Computed values

acid hydrolysis of the Si–N bond in the silicon nitride cluster model Si(NHSiH3)2(NH2)-NHSiH3 by H3O⁺ in aqueous solution, 3 further explicit waters, etchant at 1 mol/L, associative path / ωB97M-V/SMD//B3LYP-D4 (remark: this method missed its lab check) / electronic energy of TS3 (2 H transfers) relative to the separated reactants -66.9 kJ mol⁻¹
F⁻-assisted reaction Si(OSiH3)2F-OSiH3 + H2O (aq, Si-O cleavage, SiO2 cluster model), 3 further explicit waters, etchant at 1 mol/L, associative path / ωB97M-V/SMD//B3LYP-D4 (remark: this method missed its lab check) / electronic energy of TS3 (2 H transfers) relative to the separated reactants -24.8 kJ mol⁻¹